Simulation summary

With DFT-PBEsol, we obtain for the (110) surface of Hf6Al2CN (space group C2/m) (6.3 Å film) a density of states within about 0.2 eV of the Fermi level of 0.919 states/eV per atom.
With optB86b-vdW, we obtain for NaCl-type SSc a density of states within about 0.2 eV of the Fermi level of 0.545 states/eV per atom and a mean Fermi velocity of 7.086 10⁵ m/s.
With AM05, we obtain for a (11-20)-oriented slab of STi (thickness of about 11 Å, with substitution of the outermost S by Te) a density of states within about 0.2 eV of the Fermi level of 0.760 states/eV per atom, a spin polarisation near the Fermi level of 13.18 % and a largest spin moment on one atom of 0.454 μB.
With DFT (LDA), we obtain for a (0001)-oriented slab of Ag₂Cu (~13 Å thick ({111} of the parent cubic lattice)) a density of states within about 0.2 eV of the Fermi level of 0.282 states/eV per atom.
With vdW-DF-cx, we obtain for the (100) facet of Ge₂PtZr (space group Pmn2₁) (8.2 Å slab) a density of states within about 0.2 eV of the Fermi level of 0.535 states/eV per atom.
With DFT-PBEsol, we obtain for the (010) facet of C₃NbTaV (space group Imm2) (6.6 Å slab) a density of states within about 0.2 eV of the Fermi level of 0.494 states/eV per atom.
With DFT-PBE, we obtain for HfNiSi₂ (space group Pmn2₁) a density of states within about 0.2 eV of the Fermi level of 0.273 states/eV per atom.
Calculations on the (0001) facet of Fe₂O₃ (space group R-3c) (8.8 Å slab) with DFT-PBEsol yield a density of states within about 0.2 eV of the Fermi level of 0.772 states/eV per atom and a spin polarisation near the Fermi level of -93.28 %.
Calculations on the (100) facet of Ni₃Sn (space group Pmmn) (6.3 Å slab) with DFT-PBEsol (remark: doubtful) yield a density of states within about 0.2 eV of the Fermi level of 1.159 states/eV per atom.
Calculations on HfSeTe (space group P3m1) with DFT (LDA) yield a density of states within about 0.2 eV of the Fermi level of 0.264 states/eV per atom and a mean Fermi velocity of 4.659 10⁵ m/s.
Calculations on the (001) facet of η-AuSn₄ (space group Ccce) (13.3 Å slab) with DFT-PBE yield a density of states within about 0.2 eV of the Fermi level of 0.570 states/eV per atom.
Calculations on rock-salt ZrN (space group Fm-3m) with DFT-PBEsol yield a density of states within about 0.2 eV of the Fermi level of 0.337 states/eV per atom and a mean Fermi velocity of 10.12 10⁵ m/s.
Calculations on zinc-blende BiTl with DFT-PBEsol yield a density of states within about 0.2 eV of the Fermi level of 0.242 states/eV per atom and a mean Fermi velocity of 7.329 10⁵ m/s.
Calculations on a (110)-oriented slab of Cu₂InLa (roughly 7 angstroms thick) with PW91 yield a density of states within about 0.2 eV of the Fermi level of 0.640 states/eV per atom.
Calculations on the (0001) facet of hexagonal close-packed K (11.7 Å slab) with DFT-PBE yield a density of states within about 0.2 eV of the Fermi level of 0.808 states/eV per atom.
With DFT-PBEsol, we obtain for the (11-20) facet of C₂SiTa (space group R3m) (8.0 Å slab) a density of states within about 0.2 eV of the Fermi level of 0.236 states/eV per atom.